Computed values

Hf2TiCN2 in Imm2, orthorhombic
functional: DFT-r2SCAN
N(E) within ~0.4 eV of EF: 0.295 states/eV per atom

YSc5N6 in P-3m1, trigonal
functional: LAK
N(E) within ~0.4 eV of EF: 0.008 states/eV per atom

WTe2 (tungsten telluride), Br_Te (site 1 of 2) in a sheet, 6.25% Br
functional: DFT-PBEsol
N(E) within ~0.4 eV of EF: 0.207 states/eV per atom

Si4Ge3Sn in P3m1, trigonal, As_Ge (site 1 of 3), 1 in 12
functional: rev-vdW-DF2
N(E) within ~0.4 eV of EF: 0.168 states/eV per atom